Hg<sub>5</sub>Se<sub>4</sub>Te in R3m, No. 160, -3% equibiaxial strain in (0001) by SOGGA11 -> ΔE vs. the undeformed cell 13.98 meV per atom, average in-plane stress (tensile positive) -2.169 GPa
MoTlCl<sub>6</sub> in Fm-3m, No. 225 by r²SCAN -> magnetization M 0.1 Bohr magnetons per atom
C7H6FN3O4S2 in P1, +2.4% biaxial strain in the (001) plane by PET-OMAD-S+D3(BJ) (machine-learned potential) -> ΔE vs. the undeformed cell 0.970 meV per atom, average in-plane stress (tensile positive) 0.491 GPa
C6H2F4O2 in P21/c, +3% biaxial strain in the (010) plane by rVV10 (remark: doubtful) -> hole conductivity effective mass (directional harmonic mean) 7.499 m_e
LaFe<sub>2</sub>Ga in P6<sub>3</sub>/mmc, No. 194 by LAK -> electronic DOS in a window of about ±0.2 eV centered on the Fermi energy 0.527 states/eV per atom, spin polarization P close to the Fermi level -1.19 %, largest atomic spin magnetic moment 2.743 Bohr magnetons
SrAsH in R3m, No. 160 by WC -> strong-absorption onset (α = 10 μm⁻¹) 1.769 eV, R at 589 nm 32.63 %, RI at 589 nm 3.436, extinction coefficient at 589 nm 0.851, RI at 193 nm 1.629, extinction coefficient at 193 nm 1.889
BaSrAs<sub>2</sub>O<sub>6</sub> in Cm, No. 8 by HSE -> calculated band gap 2.3 eV
C7H8Cl2O4 in C2 by rVV10 -> calculated smallest valence-to-conduction band gap at the same k-point 3.501 eV
C<sub>4</sub>Br<sub>4</sub>S<sub>3</sub> in P-1, No. 2, at 1 GPa by HSE06+D3 -> atomic volume 22 Å^3/atom
In<sub>4</sub>GaP<sub>3</sub>As<sub>2</sub> in Imm2, No. 44 by DFT-LDA (remark: doubtful: the gap is so narrow that the bands may be crossed or inverted) -> calculated smallest valence-to-conduction band gap at the same k-point 0.135 eV
Co<sub>2</sub>TaSi<sub>2</sub> in I4/mmm, No. 139, -2.4% equibiaxial strain in (100) by GGA-PBEsol -> electronic DOS in a window of about ±0.2 eV centered on the Fermi energy 0.511 states/eV per atom, ΔE vs. the undeformed cell 18.85 meV per atom, average in-plane stress (tensile positive) -10.31 GPa
InAl3SbAs3 in P3m1 by TM -> m<sub>e</sub>* 0.12 m_e
BaAsO<sub>3</sub> in Fm-3m, No. 225 by MACE-MPA-0 (machine-learned potential) -> polycrystalline shear modulus in the Voigt-Reuss-Hill approximation 63.10 GPa, E<sub>VRH</sub> 164.8 GPa, ν<sub>VRH</sub> 0.306, polycrystalline longitudinal elastic wave velocity v<sub>l</sub> 5.991 km/s, speed of sound (shear waves, polycrystal) 3.167 km/s, Θ<sub>D</sub> (elastic) 440.1 K
MgAu<sub>2</sub>SiSe<sub>4</sub> in I-42m, No. 121 by GGA-PBEsol -> minimum optical phonon frequency ω<sub>min</sub> at the Γ point (imaginary modes negative) -29.19 cm⁻¹
Ba<sub>4</sub>BiO<sub>6</sub> in R-3c, No. 167 by BLYP -> electronic DOS in a window of about ±0.4 eV centered on the Fermi energy 0.236 states/eV per atom
TaNbAsP in Cm, No. 8 by r²SCAN -> E<sub>form</sub> -0.9 eV atom⁻¹
CoAlSn in I4mm, No. 107 by PBEsol+DMFT -> largest screened d-shell local moment in the paramagnetic phase 0.130 Bohr magnetons, largest equal-time local magnetic moment of any d shell 1.351 Bohr magnetons, m*/m<sub>band</sub> 1.274
LuZrFeGe<sub>2</sub> in C2/m, No. 12 by HSE -> electronic DOS in a window of about ±0.2 eV centered on the Fermi energy 0.422 states/eV per atom
MgHg3Se3Te in P3m1, -3% biaxial strain in the (11-20) plane by GGA-PBEsol -> atomic volume 29 Å^3/atom
Zn2Cd2S3Se in Pmm2 by MACE-MPA-0 (machine-learned potential) (remark: without LO-TO splitting) -> top zone-centre optical mode 281 cm⁻¹
Ca2GeSe4 in Cmmm by r²SCAN -> R at 589 nm 20.02 %, RI at 589 nm 2.510, extinction coefficient at 589 nm 0.482, RI at 193 nm 2.086, extinction coefficient at 193 nm 2.017
MgSc<sub>2</sub>Te<sub>4</sub> in Ama2, No. 40 by MACE-MPA-0 (machine-learned potential) -> polycrystalline shear modulus in the Voigt-Reuss-Hill approximation 5.97 GPa, E<sub>VRH</sub> 13.87 GPa, ν<sub>VRH</sub> 0.162, polycrystalline longitudinal elastic wave velocity v<sub>l</sub> 1.967 km/s, speed of sound (shear waves, polycrystal) 1.249 km/s, Θ<sub>D</sub> (elastic) 120.8 K
MnBO<sub>3</sub> in R-3c, No. 167 by GGA-PBEsol (remark: doubtful: the cell is unstable against strain in DFT) -> second-order elastic constant C<sub>11</sub> 84.14 GPa, second-order elastic constant C<sub>12</sub> 446.3 GPa, second-order elastic constant C<sub>13</sub> 117.1 GPa, second-order elastic constant C<sub>33</sub> 233.8 GPa, second-order elastic constant C<sub>44</sub> -82.45 GPa
SrAuSe<sub>2</sub> in C2/m, No. 12 by GGA-PBEsol -> E<sub>form</sub> -1.0 eV atom⁻¹